Simulation summary

With r2SCAN, we obtain for Ti6ON2 in Pnnm a G of 116 GPa and a Young's modulus (Y) of 293 GPa.
Calculations on the lithium magnesium tin sulfide Li2MgSnS4 in I-4, No. 82 with Boltzmann equation in the hybrid HSE06 yield a ratio of coherences' conductivity κC to total lattice thermal conductivity at 300 K (Boltzmann equation, HSE06) of 1.14 %, a HSE06 Boltzmann-transport lattice thermal conductivity anisotropy (highest/lowest direction) at 300 K of 1.25, a phonon thermal conductivity κph in the direction where it is lowest, from the Boltzmann equation with HSE06 at 300 K of 8.85 W/(m·K), an average phonon linewidth as a percentage of frequency at 300 K from a BTE calculation at the HSE06 level of 1.28 % and a κl,avg (HSE06, T = 300 K) of 9.59 W/(m·K).
Calculations on Ag2In2S3Se in C2, No. 5 with HSE06 yield a theoretical Eg (direct) of 1.34 eV.
With r2SCAN, we obtain for CaAu2Al intermetallic in Pnma, No. 62 a bulk modulus K of 79 GPa.